Mg3Cd3S4Te2 (P3m1) by PBEsol => effective mass of electrons 0.15 m₀
CsRb5OTe2 (Cm) by PBEsol (remark: doubtful) => harmonic average of the effective mass of holes over crystal directions 4.415 m₀
Au3Cu (Cmmm) by r2SCAN => bulk resistivity at room temperature 4.1 uOhm cm; vs lab value: Au3Cu (Fm-3m): resistivity 2.3 μΩ cm (298 K, disordered, phonon part only)
Co2PdNi3As3 (Amm2) by r2SCAN => mean atomic volume 12.5 Å³/atom